At the DFT-r2SCAN level, ScCo6Al5 (Cmmm) (remark: metallic, and in good metals electrons carry most of the heat) shows a B/G ratio of 1.31, a vl of 7.16 km/s, a speed of sound (transverse waves) of 4.41 km/s, a Debye sound velocity vD of 4.86 km/s, a Debye temperature TD of 632 K and a κ_min of 1.7 W/(m K).

According to DFT-r2SCAN, AgScSnS4 (Imma) has a B/G ratio of 2.92, a vl of 4.94 km/s, a speed of sound (transverse waves) of 2.39 km/s, a Debye sound velocity vD of 2.69 km/s, a Debye temperature TD of 285 K and a κ_min of 0.68 W/(m K).

According to DFT-r2SCAN, rhombohedral Pt2CuSn4 (R-3m) (remark: metallic, and in good metals electrons carry most of the heat) has a B/G ratio of 3.06, a vl of 3.78 km/s, a speed of sound (transverse waves) of 1.80 km/s, a Debye sound velocity vD of 2.03 km/s, a Debye temperature TD of 219 K and a κ_min of 0.54 W/(m K).

At the DFT-r2SCAN level, tetragonal Rh2AuSi (P4/mmm) (remark: metallic, and in good metals electrons carry most of the heat) shows a B/G ratio of 3.04, a vl of 4.87 km/s, a speed of sound (transverse waves) of 2.33 km/s, a Debye sound velocity vD of 2.62 km/s, a Debye temperature TD of 323 K and a κ_min of 0.91 W/(m K).

At the DFT-r2SCAN level, hexagonal Hf3Ti3GeSi2 (P-62m) (remark: metallic, and in good metals electrons carry most of the heat) shows a B/G ratio of 1.57, a vl of 5.66 km/s, a speed of sound (transverse waves) of 3.32 km/s, a Debye sound velocity vD of 3.68 km/s, a Debye temperature TD of 424 K and a κ_min of 1.0 W/(m K).

According to DFT-r2SCAN, monoclinic La8Au2C (C2/m) (remark: metallic, and in good metals electrons carry most of the heat) has a B/G ratio of 1.86, a vl of 2.57 km/s, a speed of sound (transverse waves) of 1.44 km/s, a Debye sound velocity vD of 1.60 km/s, a Debye temperature TD of 150 K and a κ_min of 0.30 W/(m K).

At the r2SCAN+rVV10 level, monoclinic Ba2Sr3As4 (P2_1/c) shows a B/G ratio of 1.62, a vl of 3.88 km/s, a speed of sound (transverse waves) of 2.26 km/s, a Debye sound velocity vD of 2.51 km/s, a Debye temperature TD of 237 K and a κ_min of 0.47 W/(m K).

At the DFT-r2SCAN level, monoclinic SrBiO(BO3) (P2_1/c) shows a B/G ratio of 2.39, a vl of 4.64 km/s, a speed of sound (transverse waves) of 2.41 km/s, a Debye sound velocity vD of 2.69 km/s, a Debye temperature TD of 330 K and a κ_min of 0.89 W/(m K).